First-principles data

HSE06 gives the point defect P_As in monoclinic Al2 As1 Ga2 Sb3 (C2) (1 out of 4) a computed width of the largest electronic gap close to EF of 1.339 eV and a computed energy of the lowest unoccupied state relative to the highest occupied state of 1.339 eV.
DD-r2SCANH predicts that the point defect Pb_In in monoclinic Ge1 In2 O7 Si1 (Cm) (1 out of 6) (remark: doubtful) has a computed width of the largest electronic gap close to EF of 2.240 eV.